| Formula | Space group | Case | Functional | Remark | Result |
|---|---|---|---|---|---|
| Cd4TeSeS2 | I-42m | F on S's site, in the growth that favours it most | r²SCAN+rVV10 with HSE06 band edges | further charges may be stable | defect formation energy at mid-gap 0.62 eV |
| Si | - | substitutional Sb dopant | HSE06 hybrid DFT | shallow levels aren't counted | only thermodynamically stable charge state 1 e |
| RbNa2TmF6 | R3, #146 | substitutional Ba on the Rb site, in the growth that favours it most | r²SCAN with HSE06 band edges | further charges may be stable | defect formation energy of the +1 charge state for EF at the valence band edge -6.88 eV; defect formation energy of the 0 charge state for EF at the valence band edge 0.41 eV; defect formation energy of the -1 charge state for EF at the valence band edge 9.53 eV |
| 2H-WSe2 | - | substitutional P on the Se site next to a vacancy on the W sublattice | r2SCAN meta-GGA | P_Se–v_W(0) can rearrange into a lower defect; P_Se–v_W can rearrange into a lower defect | (-/0) CTL above the VBM 0.23 eV |